DFT results

| Crystal | System | Method | Remark | Si 2p EB(defective) − EB(pristine) in the initial-state picture for an atom 1.2 Å from the defect centre [eV] | Si 2p binding-energy shift from the defect-free crystal in the initial-state approximation (average of 2 atoms 2.3 Å from the defect center) [eV] | Si 2p EB(defective) − EB(pristine) in the initial-state picture for an atom 2.8 Å from the defect centre [eV] | Si 2p EB(defective) − EB(pristine) in the initial-state picture for an atom 2.9 Å from the defect centre [eV] | Si 2p EB(defective) − EB(pristine) in the initial-state picture for an atom 3.5 Å from the defect centre [eV] | Initial-state Si 2p core-level binding energy shift relative to the pristine crystal, averaged over 2 atoms at 3.6 Å from the defect center (lower value of 2 inequivalent site types at that distance) [eV] |
|---|---|---|---|---|---|---|---|---|---|
| c-elemental silicon | germanium interstitial defect (Ge_i), charge state 0 | r2SCAN | such values missed their lab check; one k-point can split like atoms by about 0.3 eV; the frozen core may make Si's shifts 10 to 20% too large | 0.21 | 0.45 | -0.10 | -0.07 | 0.28 | 0.17 |